Simulation summary

r2SCAN+SOC gives CdBeZn2S4 in R3m (remark: doubtful: it includes the strain energy of another functional's geometry) a formation energy of -0.94 eV/atom.
LAK predicts that Sr4SbBiO in #107 (remark: doubtful: it includes the strain energy of another functional's geometry) has a formation energy of -1.65 eV/atom.
vdW-DF3-opt2 predicts that ordered Ti0.5Zr0.5TaN2 in #25 (remark: doubtful: it includes the strain energy of another functional's geometry) has a formation energy of -1.60 eV/atom.
r2SCAN+D3(BJ)+SOC gives BaRh2P2 in #139 a formation energy of -1.10 eV/atom.
PBEsol predicts that MgMo2S4 in #227 has a formation energy of -0.61 eV/atom.
rev-vdW-DF2 predicts that Ti3TaIn2 in P-3m1 (remark: doubtful: it includes the strain energy of another functional's geometry) has a formation energy of -0.12 eV/atom.
PBEsol predicts that Ga2AlB2N5 in #160 has a formation energy of -0.71 eV/atom.
r2SCAN gives ZnAlPS in #160 a formation energy of -0.88 eV/atom.